First-principles data

Compound, Symmetry, System, Theory, Remark, Result
Ca7Mn16BeAs16, Pm, -, HSE06, -, calculated band gap 1.52 eV
PbCo7F16, C2, -, r²SCAN+U, -, shear modulus 25 GPa; Young's modulus 69 GPa
Sc4BiAs3, Pm-3m, -, r²SCAN+rVV10, -, formation energy per atom -1.34 eV atom⁻¹
LiCu3Ti2O6, C2/m, -, HSE06, -, calculated direct gap E_g^dir 2.54 eV
Zr7RhCdIn, P4/mmm, -, PBEsol, -, formation energy per atom -0.30 eV atom⁻¹
Co3NiPt5(201), C2, -, r²SCAN, -, surface formation energy 1.74 J/m²
Cs2BeI4, C2/m, -, HSE06, -, calculated direct gap E_g^dir 4.65 eV
TlGa2(BO3)3(010), Cc, -, r²SCAN+rVV10, a learned potential puts a cut that couldn't be used 0.24 J/m² lower, ionisation potential from a semi-local functional 7.89 eV; semilocal EA 4.88 eV
Zn4GeTe5, P3m1, -, DD-RSH-CAM with spin-orbit coupling, -, "calculated smallest vertical gap relative to the band gap E_g, both from DD-RSH-CAM 0.00 eV"
Cr2TiO5, Cmcm, -, r²SCAN+U, -, shear modulus 94 GPa; Young's modulus 242 GPa
Na15Mg4Al7Sn4O30(111), C2, -, r²SCAN, may be polar, surface formation energy 1.42 J/m²
L10 PtZn, P4/mmm, -, r²SCAN, -, shear modulus 72 GPa; Young's modulus 192 GPa
Li3Mo4O8, P2, -, r²SCAN+U, -, max. atomic moment 1.71 μ_B; magnetization 0.00 T; energy of the lowest non-ferromagnetic order relative to the ferromagnetic state -156.7 meV per magnetic atom
Th3Ni13B2, P6/mmm, -, r²SCAN, -, shear modulus 76 GPa; Young's modulus 199 GPa
MgV2O6, P-3, -, r²SCAN, -, density ρ 3.97 g/cm³; decomposition energy ΔE_d (compound minus competing phases) 29 meV/atom; cohesive energy of the solid 5.77 eV atom⁻¹
Ag8MnGa6GeO8S8, P1, -, r²SCANh, -, formation energy per atom -1.00 eV atom⁻¹
Ru2VIn(311), Fm-3m, -, r²SCAN+rVV10, -, work function 4.24 eV
WRu6Si, P-6m2, (20-21) surface, r²SCAN, -, surface formation energy 2.61 J/m²
Ag16In16TeSe16S15, P1, -, HSEsol, -, net magnetization 0.00 μ_B/atom
PbGaF7, P2_1, -, r²SCAN, -, net magnetization 0.00 μ_B/atom
Y2FeSbO7, Imma, -, r²SCAN+U, -, net magnetization 0.00 μ_B/atom
BiTeO4, Cc, -, DD-RSH-CAM with spin-orbit coupling, -, "calculated smallest vertical gap relative to the band gap E_g, both from DD-RSH-CAM 0.11 eV"
Ti6BAs2, P-62m, -, r²SCAN, -, equilibrium crystal shape (ECS) elongation 1.06; ECS flatness 1; percentage of total facet area from the dominant form in the equilibrium morphology 41 %; weighted surface energy of the Wulff shape 2.17 J/m²; E_f of a 5 nm nanoparticle -0.636 eV atom⁻¹; degree of sphericity of the equilibrium crystal habit 0.97
ThNi, Cmcm, -, r²SCAN, -, rms Fermi velocity 4.72 10⁵ m/s; plasma frequency ω_p along a 4.63 eV; b-axis plasma energy ħω_p 3.89 eV; plasma frequency for light polarized along c 4.00 eV